According to r2SCAN meta-GGA, Mo2RuAl in Immm has an optical reflectivity R at 450 nm of 60 %, an optical reflectivity R at 550 nm of 56 %, an optical reflectivity R at 633 nm of 53 % and an optical reflectivity R at 650 nm of 53 %.